DFT results

Compound; Space group; System; Theory; Remark; Result
amorphous oxide of In and Ga in the atomic ratio 1:5; -; "Ga atom (bonded to 4 O; 3.45 Å from the defect) at an O vacancy holding one H (charge -1; as H on metal; the missing O was bonded to 3 Ga; nearest metals Ga at 1.8 Å, Ga at 1.8 Å, Ga at 2.6 Å, Ga at 3.4 Å and Ga at 3.5 Å)"; HSE06 on r²SCAN geometries; "such values missed their lab check; a learned potential made the glass; metals trap two of the electrons, and in HSE06 such forms are almost never as stable as charge +1; includes a lasting rearrangement of the glass"; ⁷¹Ga quadrupolar coupling constant C_Q 29.7 MHz
Si3N4/GaN (polar faces); -; "N atom (bonded to 2 Si at 1.73 to 1.77 Å and 1 Ga at 1.92 Å; 2.5 Å from the defect's centre; 1.2 Å into the amorphous Si3N4 from the interface at the Ga face (0001) of GaN) at an N vacancy (charge -1; 3.4 Å into the amorphous Si3N4 from the interface at the Ga face (0001) of GaN) in a stack"; r²SCAN ΔSCF on HSE06 geometries; "atoms' shifts narrowly missed their lab check; one small model of the interface; includes this model's interface dipole"; N 1s binding energy minus its average over interior sites of the GaN without the defect -0.85 eV
Mo(110) + 0.5 ML O (3-fold hollow, 2×1); -; one impact of a neutral 50 eV Ar atom, incident along the normal, on a line that passes 0.97 Å from Mo 0.1 Å below the top and 1.70 Å from Mo at the top, slab at 0 K; r²SCAN molecular dynamics; one trajectory, not a mean; "Ar projectile depth at deepest penetration (from the topmost host atom, positive downward) -0.36 Å; shortest distance reached between the projectile and any molybdenum atom 1.48 Å; shortest distance reached between the projectile and any oxygen atom 2.35 Å; highest recoil energy among the slab's molybdenum atoms 14.72 eV; highest recoil energy among the slab's oxygen atoms 2.66 eV"
Co/Si-terminated CoSi2(110) with adsorbed CH3C(CH2)NH2; -; -; r²SCAN+rVV10//rev-vdW-DF2; the same calculation in rev-vdW-DF2 missed its lab check on binding energies; "harmonic Gibbs free energy of adsorption at 10 Pa and 200 °C -0.43 eV; harmonic Gibbs free energy of adsorption at 10 Pa and 300 °C -0.14 eV; harmonic Gibbs free energy of adsorption at 10 Pa and 400 °C 0.16 eV"
Si; Fd-3m; interstitial C at the Frank partial of vacancy type, Burgers vector 1/3⟨111⟩, line along ⟨110⟩, fault plane (111), core structure: 5/7 ring, with every atom fourfold, one defect per 15.4 Å of line; HSE06 on r²SCAN geometries; the same calculation in r2SCAN missed its lab check; "defect–dislocation binding energy at EF = EV + 0.17 eV, positive for attraction 2.57 eV; defect–dislocation binding energy at EF = EV + 0.92 eV, positive for attraction 2.72 eV"
zinc-blende gallium(III) phosphide; F-43m, cubic; Cd_Ga–Zn_Ga complex, lowest-energy structure taken separately for each charge; HSE06; "the pair may not be bound; not checked against measurements"; "ΔV_rel (q = -2, EF = EV) 9.1 Å^3; defect relaxation volume in charge state -2 at EF = E_CBM 15.6 Å^3; lowest (most negative or least positive) strain derivative of the formation energy among defect orientations, (001) biaxial tension, charge state -2, Fermi level at the valence band maximum -60 meV/%; maximum dE_f/dε over defect orientations for biaxial tensile strain in the (001) plane, q = -2, EF at the VBM -52 meV/%; minimum ∂E_form/∂ε over orientations, uniaxial tension along [110] with lateral relaxation, charge state -2, Fermi level at Ev -29 meV/%; maximum strain derivative of the defect formation energy over orientations, uniaxial tension along [110], charge state -2, Fermi level at the VBM -25 meV/%"
CH2NH adsorbed on Al/Cu-terminated η2-CuAl(001) (axes b < c < a); -; -; RPBE//rev-vdW-DF2; the same calculation in rev-vdW-DF2 missed its lab check; "energy of adsorption (negative = exothermic) -1.50 eV; ΔE_form with CH4, NH3 and H2 gases as the energy reference 0.96 eV"
rutile TiO2; P42/mnm; Ru on Ti's site, charge +1, spin 3/2, about D2h symmetry, nucleus: Ru with 6 O at 1.92 to 1.96 Å, part of the defect and with the most spin; PBEsol on HSE06 geometries; not checked against measurements; ¹⁰¹Ru quadrupole coupling constant CQ -19.6 MHz
near-interface Ge dangling bond with two Si and one Ge back-bonds at SiO2 on strain-relaxed Si0.75Ge0.25(001); -; 1.4 Å into the Si0.75Ge0.25 from interface 1, total charge 0, reaction: Ge• + H2O → Ge-OH + H; LC-ωPBE; "one path at one site in one model; the bonds that change differ from those named; the released atom ends up bonded, not free; the products have a lower arrangement; not checked against measurements"; total-energy change from initial to final state 0.70 eV
rutile TiO2 with 1 Mg for Ti and 2 Sb for Ti in 16 formula units; -; lowest arrangement found, stress-free, space group Fmm2, the ideal rutile cell's axes a ≤ b, single domain at 0 K and fixed strain; LDA; "the same calculation in r2SCAN+rVV10 missed its lab check; the rutile cell can't hold a distortion that may lower it; a very soft mode makes the permittivity uncertain along one axis; functionals disagree on whether it's polar; undoped rutile TiO2 comes out much too soft"; "average static dielectric constant 520; static εr (E ∥ a) 550; static dielectric constant along b 550; static dielectric tensor component εcc 476"
amorphous oxide of In and Zn in the atomic ratio 1:2; -; "O atom (bonded to 2 In and 2 Zn; 2.43 Å from the defect) at interstitial H (charge -1; as H on metal; nearest metals Zn at 1.6 Å, In at 1.8 Å, Zn at 2.4 Å, Zn at 2.9 Å and Zn at 3.1 Å)"; r2SCAN; "such values missed their lab check; a learned potential made the glass; usually not the lowest form at this charge"; "nuclear quadrupole coupling constant C_Q of ¹⁷O -2.55 MHz; EFG asymmetry parameter η 0.43"
otherwise clean (11-20)-oriented InN surface; -; reaction Cl* + H* → HCl(g) (recombinative desorption) at two bonded surface atoms (In-Cl and N-H), 1.40 nm² surface cell; r²SCAN+rVV10; not checked against measurements; E_rxn to fully separated products 2.70 eV